{"compound": "GeCPb6", "space_group": "Cmm2", "method": "r2SCAN meta-GGA", "computed energy band gap [eV]": 0.00}
{"compound": "cadmium nitride (Cd3N2)", "space_group": "R-3c", "method": "r2SCAN meta-GGA", "average volume per atom [Å^3/atom]": 15.8}
{"compound": "Ti3Ni3Ge2Si", "space_group": "Imm2", "system": "on the lattice of Ti3Pt3Ge2Si", "method": "r2SCAN meta-GGA", "directionally averaged hole effective mass (harmonic mean) [mₑ]": 0.827}
{"compound": "zinc lead oxide (ZnPbO3)", "space_group": "R32", "system": "R32-ordered, unlike-pair fraction 57%", "method": "HSE06 hybrid DFT", "E_f [eV per atom]": -1.03}
{"compound": "Mn-Fe compound MnFe4", "space_group": "C2/m", "method": "DFT (PBEsol)", "mean density of states in a window of roughly ±0.2 eV centred on EF [states/eV per atom]": 0.957, "spin polarization near the Fermi level [%]": 42.45, "largest local spin magnetic moment μ_spin [Bohr magnetons]": 2.191}
{"compound": "Zr-Mn-Pd compound ZrMn2Pd9", "space_group": "P4/mmm", "method": "PET-OMat-S (machine-learned potential)", "average volume per atom [Å^3/atom]": 15.5}
{"compound": "molybdenum cobalt platinum silicide (MoCo2PtSi5)", "space_group": "Cm", "method": "r2SCAN meta-GGA", "average volume per atom [Å^3/atom]": 14.1}
{"compound": "As2O3", "space_group": "P63mc", "method": "DFT (PBEsol)", "ρ [g/cm3]": 5.479, "mean NN distance [Å]": 1.874, "unit-cell edge length a [Å]": 6.975, "unit-cell edge length c [Å]": 5.692, "mean radius of the first coordination shell around the arsenic site [Å]": 2.262, "measured": "As2O3 (arsenolite, Fd-3m): density 3.865 g/cm³ (X-ray density)"}
{"compound": "Bi2AsSe2", "space_group": "C2/m", "system": "pressure: 2 GPa", "method": "r2SCAN+D3(BJ)", "average volume per atom [Å^3/atom]": 26.4}
{"compound": "Sc-Hf-In compound ScHf2In3", "space_group": "Cmmm", "method": "MGGAC", "mean density of states in a window of roughly ±0.2 eV centred on EF [states/eV per atom]": 0.716}
{"compound": "yttrium phosphide (YP5)", "space_group": "P21/m", "system": "uniaxial strain ε = +1% along [100]", "method": "MACE-MPA-0+D3(BJ) (machine-learned potential)", "average volume per atom [Å^3/atom]": 19.8}
{"compound": "Nb-In compound Nb2In", "space_group": "I4/mmm", "method": "PBEsol+DMFT", "maximum dynamically screened moment of a d shell in the paramagnetic state [Bohr magnetons]": 0.125, "largest instantaneous d-shell magnetic moment [Bohr magnetons]": 1.754, "effective mass enhancement": 1.129}
{"compound": "Nb4W2CoCu", "space_group": "R-3m", "method": "HISS", "computed energy band gap [eV]": 0.00}
{"compound": "tantalum sulfide (TaS2)", "space_group": "R-3m", "system": "uniaxial strain ε = -2% along [0001]", "method": "MS-PBEl", "mean density of states in a window of roughly ±0.2 eV centred on EF [states/eV per atom]": 0.508}
{"compound": "SrHfS3", "space_group": "I4/mcm", "method": "HSE06 hybrid DFT", "E_f [eV per atom]": -1.93}
{"compound": "Al6PAs5", "space_group": "R3", "method": "r2SCAN meta-GGA", "average volume per atom [Å^3/atom]": 22.5}
{"compound": "yttrium gallium aluminum nitride (Y3Ga2Al2N7)", "space_group": "R3m", "method": "r2SCAN meta-GGA", "directionally averaged hole effective mass (harmonic mean) [mₑ]": 0.496}
{"compound": "ordered KSn2Se0.5S3.5", "space_group": "P1", "system": "(010)-plane biaxial strain: +1%", "method": "HSE06 hybrid DFT", "average volume per atom [Å^3/atom]": 31.4}
{"compound": "sodium silver tantalum nitride (NaAgTa2N4)", "space_group": "C2", "system": "ordered C2 structure", "method": "PET-OMAD-S (machine-learned potential)", "compression modulus [GPa]": 96}
{"compound": "Ni-Ag-Cu-Al compound Ni2AgCu3Al2", "space_group": "R3m", "method": "EAM (force field)", "average volume per atom [Å^3/atom]": 13.7}
{"compound": "CO2", "space_group": "Pbcn", "system": "pressure: 4.5 GPa", "method": "r2SCAN-L", "computed energy band gap [eV]": 7.03}
{"compound": "WAl8", "space_group": "I4/mmm", "method": "r2SCAN meta-GGA", "remark": "without LO-TO splitting", "highest Γ-point phonon frequency [1/cm]": 341}
{"compound": "SnGeSe2", "space_group": "Imma", "method": "mBJ", "computed energy band gap [eV]": 0.00}
{"compound": "titanium palladium nickel silicide (Ti5Pd2NiSi8)", "space_group": "Pm", "system": "(001)-plane biaxial strain: +1%", "method": "DFT (PBEsol)", "mean density of states in a window of roughly ±0.4 eV centred on EF [states/eV per atom]": 0.478, "strain energy per atom [meV/atom]": 1.926, "average in-plane normal stress (+ tensile, − compressive) [GPa]": 2.298}